Calculated properties

crystal & case & theory & remark & quadrupolar coupling C_Q(²H) [MHz] & asymmetry parameter η of the electric field gradient tensor \\
\hline
amorphous multicomponent oxide with In, Ga and Zn cations in a mole ratio of 2:1:1 & H atom (of a hydroxyl; nearest O at 0.975 and 1.91 Å; its O has Ga at 2.12 Å (which has 5 O), In at 2.15 Å (5 O), In at 2.27 Å (6 O)) at interstitial H (charge -1; as a hydroxyl; nearest metals In at 2.4 Å, Ga at 2.5 Å, In at 2.8 Å, In at 2.8 Å and In at 3.2 Å) & r²SCAN & such values missed their lab check, which had only other elements; a learned potential made the glass; it may ionize in a larger cell; metals trap two of the electrons, and in HSE06 such forms are almost never as stable as charge +1; includes a lasting rearrangement of the glass & 0.265 & 0.03 \\
amorphous In-Ga-Zn oxide (In:Ga:Zn = 1:1:2) & H atom (neighbours Ga at 1.66 Å (which has 4 O), In at 1.87 Å (5 O); nearest O at 2.34 and 2.43 Å) at interstitial H (charge -1; as H on metal; nearest metals Ga at 1.7 Å, In at 1.9 Å, Zn at 2.8 Å, Zn at 2.9 Å and Zn at 3.2 Å) & HSE06 on r2SCAN geometries & such values missed their lab check, which had only other elements; a learned potential made the glass; usually not the lowest form at this charge & 0.094 & 0.05 \\
amorphous indium-gallium oxide (1:2 In:Ga) & H atom (of a hydroxyl; nearest O at 1.003 and 1.59 Å; its O has Ga at 1.85 Å (which has 4 O), In at 2.20 Å (6 O)) at interstitial H (charge +1; as a hydroxyl; nearest metals Ga at 2.4 Å, Ga at 2.5 Å, In at 2.6 Å, Ga at 2.9 Å and In at 3.3 Å) & HSE06 on r2SCAN geometries & such values missed their lab check, which had only other elements; a learned potential made the glass; includes a lasting rearrangement of the glass & 0.185 & 0.10 \\
amorphous indium-gallium oxide (1:5 In:Ga) & H atom (of a hydroxyl; nearest O at 0.986 and 1.80 Å; its O has Ga at 1.91 Å (which has 5 O), Ga at 1.96 Å (5 O)) at interstitial H (charge -1; as a hydroxyl; nearest metals Ga at 2.4 Å, Ga at 2.5 Å, Ga at 2.5 Å, Ga at 2.7 Å and Ga at 2.8 Å) & r²SCAN & such values missed their lab check, which had only other elements; a learned potential made the glass; metals trap two of the electrons, and in HSE06 such forms are almost never as stable as charge +1 & 0.223 & 0.07 \\
amorphous indium-zinc oxide (5:1 In:Zn) & H atom (of a hydroxyl; nearest O at 1.026 and 1.53 Å; its O has Zn at 1.98 Å (which has 4 O), Zn at 2.12 Å (5 O), In at 2.21 Å (6 O)) at interstitial H (charge +1; as a hydroxyl; nearest metals Zn at 2.5 Å, Zn at 2.5 Å, In at 2.7 Å, In at 2.7 Å and In at 2.8 Å) & LAK on r2SCAN geometries & such values missed their lab check, which had only other elements; a learned potential made the glass & 0.134 & 0.05 \\
amorphous multicomponent oxide with In, Ga and Zn cations in a mole ratio of 3:2:1 & H atom (of a hydroxyl; nearest O at 1.002 and 1.71 Å; its O has In at 2.20 Å (which has 6 O), In at 2.21 Å (5 O)) at interstitial H (charge +1; as a hydroxyl; nearest metals In at 2.4 Å, In at 2.6 Å, Ga at 3.0 Å, In at 3.1 Å and In at 3.3 Å) & r²SCAN & such values missed their lab check, which had only other elements; a learned potential made the glass & 0.191 & 0.12 \\
amorphous In-Ga oxide (In:Ga = 1:1) & H atom (of a hydroxyl; nearest O at 0.972 and 2.14 Å; its O has In at 2.12 Å (which has 6 O), In at 2.12 Å (5 O), In at 2.64 Å (6 O); H at 1.87 Å) at two interstitial H from a split H2 (charge 0; as one H on metal and a hydroxyl; the metals nearest to either H are In at 1.8 Å, Ga at 2.3 Å, In at 2.7 Å, In at 2.7 Å and In at 2.8 Å) & LAK on r2SCAN geometries & such values missed their lab check, which had only other elements; a learned potential made the glass & 0.274 & 0.07 \\
amorphous multicomponent oxide with In, Ga and Zn cations in a mole ratio of 3:1:2 & H atom (neighbours In at 1.96 Å (which has 5 O), In at 2.00 Å (5 O); nearest O at 2.73 and 2.89 Å) at an O vacancy with one H 4.4 Å away (charge -1; as H on metal; the missing O was bonded to 3 In; the metals nearest to the vacant site are In at 1.5 Å, In at 2.2 Å, Ga at 2.5 Å, In at 2.7 Å and In at 3.5 Å) & HSE06 on r2SCAN geometries & such values missed their lab check, which had only other elements; a learned potential made the glass; it may ionize in a larger cell; metals trap two of the electrons, and in HSE06 such forms are almost never as stable as charge +1; includes a lasting rearrangement of the glass & 0.054 & 0.12 \\